Crystal; Space group; Case; Method; Result
ordered Zn0.5Cd0.5P2; Pc, no. 7; +1.5% shear strain between [010] and [001]; r2SCAN; "softest optical mode frequency at q = 0 (negative if unstable) 67.70 cm^-1; relative permittivity ε_r (electronic contribution, averaged over directions) 8.950; direction-averaged n(0) 2.992"
Cu2CaGeTe4; I-42m; -2.4% biaxial strain in the (100) plane; r2SCAN; softest optical mode frequency at q = 0 (negative if unstable) 19.16 cm^-1
NiAs-type BaO; P63/mmc, no. 194; +2.4% uniaxial strain along [1-100], other dimensions held; PBEsol+D3(BJ)+SOC; softest optical mode frequency at q = 0 (negative if unstable) 82.59 cm^-1
ordered Rb0.6Li0.4I; Immm, no. 71; -; r2SCAN; "softest optical mode frequency at q = 0 (negative if unstable) -68.89 cm^-1; relative permittivity ε_r (electronic contribution, averaged over directions) 3.088; direction-averaged n(0) 1.757"
Ge5 La1; Immm, no. 71; -; LDA; softest optical mode frequency at q = 0 (negative if unstable) 80.72 cm^-1
Au1 Ba1 Ca1 Sb1; F-43m, no. 216; -; SevenNet-l3i5 (machine-learned potential); softest optical mode frequency at q = 0 (negative if unstable) 39.46 cm^-1
In5PAs2Sb2; Imm2; -; PBEsol; softest optical mode frequency at q = 0 (negative if unstable) 37.24 cm^-1
V4Cr; R-3m; at 12 GPa; PBEsol; softest optical mode frequency at q = 0 (negative if unstable) 236.7 cm^-1
Ba1 Hf1 K2 S1 Se3; P1, no. 1; -; MACE-MPA-0 (machine-learned potential); softest optical mode frequency at q = 0 (negative if unstable) 34.45 cm^-1
ordered Mg0.2Zn0.8Se; I-4m2, no. 119; on the lattice of MgZn4S5; r2SCAN; "softest optical mode frequency at q = 0 (negative if unstable) 32.35 cm^-1; relative permittivity ε_r (electronic contribution, averaged over directions) 5.875; direction-averaged n(0) 2.424; optical birefringence (extraordinary minus ordinary) -0.024"
Mg1 N1 Sc1 Zr2; P4/mmm, no. 123; -; HISS; softest optical mode frequency at q = 0 (negative if unstable) 198.8 cm^-1
Al1 Cu1 Ni1; Cmcm, no. 63; -; LDA; softest optical mode frequency at q = 0 (negative if unstable) 84.54 cm^-1